Formula; Case; Functional; Remark; ¹⁷O C_Q [MHz]
InGaZnO₄ quenched into the amorphous state at 3 K ps⁻¹; "O atom (bonded to 1 In, 1 Ga and 1 Zn; 2.66 Å from the defect) at interstitial H (charge -1; as a hydroxyl; nearest metals Zn at 2.4 Å, Ga at 2.5 Å, In at 2.6 Å, In at 2.7 Å and Zn at 3.0 Å)"; LAK on r2SCAN geometries; "such values missed their lab check; a learned potential made the glass; it may ionize in a larger cell; metals trap two of the electrons, and in HSE06 such forms are almost never as stable as charge +1; includes a lasting rearrangement of the glass"; 2.25